Formula; Space group; Case; Theory; Remark; Result; experimental value
hexagonal Ba3As2P; #189; -; B3PW91; -; computed smallest direct gap 1.605 eV; -
alpha-cristobalite GeO2; #92; -2.4% uniaxial strain along [110]; HSE06; -; "computed smallest direct gap 5.332 eV; reciprocal of the direction-averaged inverse hole effective mass 2.588 m_0"; unstrained GeO2 (rutile, P42/mnm): band gap = 4.68 eV
orthorhombic CsPbBr3; -; +2% uniaxial strain along [001], other dimensions held; r2SCAN; -; computed smallest direct gap 3.420 eV; -
orthorhombic C2N2; #61; -1% biaxial strain in the (001) plane; HSE06+D3; -; computed smallest direct gap 6.280 eV; -
monoclinic Na2Li2TiS2O2; #12; at 4 GPa; HSE06; -; "computed smallest direct gap 1.130 eV; median optical transition energy 5.994 eV"; -
monoclinic K2Li4Ac2BiSb3; #8; on the lattice of Rb2Li4Ac2BiSb3; r2SCAN; -; computed smallest direct gap 0.969 eV; -
Zr3Pt2NiGe3; P3m1; on the lattice of Ti3Pt2NiGe3; HSE06; -; "computed smallest direct gap 1.886 eV; reciprocal of the direction-averaged inverse hole effective mass 0.512 m_0"; -
stannite Cu2ZnSiTe4; I-42m; +1.5% biaxial strain in the (110) plane; HSE06; -; computed smallest direct gap 1.028 eV; unstrained Cu2ZnSiTe4 (stannite, I-42m): band gap = 1.47 eV (300 K, direct)
monoclinic Zn2HgSe2Te; #8; -; optB88-vdW; -; computed smallest direct gap 0.317 eV; -
orthorhombic Ba2ZnP2; #36; -; PBEsol; -; computed smallest direct gap 0.449 eV; -
orthorhombic Cs2UO4; #65; -; HSE06; -; computed smallest direct gap 4.017 eV; -
BaCaPb; Pnma; -1.5% biaxial strain in the (100) plane, other dimensions held; PBEsol; -; computed smallest direct gap 0.157 eV; -
monoclinic C7H5As; #7; -; HISS+SOC; -; computed smallest direct gap 3.733 eV; -
monoclinic Mg3Cd2HgTe6; #8; +3% uniaxial strain along [100], other dimensions held; HSE06; -; "computed smallest direct gap 1.657 eV; E(ε) − E(0) 5.405 meV atom⁻¹; uniaxial normal stress (compression negative) 1.717 GPa"; -
monoclinic K2PbCl4; #12; -; r2SCANh; -; computed smallest direct gap 4.552 eV; -
rhombohedral Be3Zn4S5Se2; #160; -; HSE06; -; computed smallest direct gap 3.799 eV; -
chalcopyrite CuGaTe2; #122; +3% uniaxial strain along [100]; optB88-vdW; -; computed smallest direct gap 0.287 eV; unstrained CuGaTe2 (chalcopyrite, I-42d): band gap = 1.2 eV (300 K)
hexagonal RbY2TlSe4; #187; -; r2SCANh; -; computed smallest direct gap 3.561 eV; -
triclinic C10H12As2O4; #2; -; HSE06+D3; -; computed smallest direct gap 5.008 eV; -
orthorhombic TlPbI3; #62; -; WC; -; computed smallest direct gap 2.319 eV; TlPbI3 (Cmcm): band gap = 2.3 eV
trigonal HfSn3S6Se2; #156; -; r2SCAN0; -; "computed smallest direct gap 2.560 eV; median optical transition energy 6.982 eV"; -
rhombohedral NiPbH6; #166; +2.4% biaxial strain in the (10-10) plane; HSE06; -; "computed smallest direct gap 3.081 eV; E(ε) − E(0) 2.277 meV atom⁻¹; mean in-plane stress (negative in compression) 1.879 GPa"; -
rhombohedral ordered Cd0.75Zn0.25S; #166; at 12 GPa; PBEsol+D3; doubtful: the gap is so narrow that the bands may be crossed or inverted; computed smallest direct gap 0.060 eV; -
GeH3BCl5AsSi; P21/m; at 1 GPa; HSE06+D3(BJ); -; computed smallest direct gap 3.554 eV; -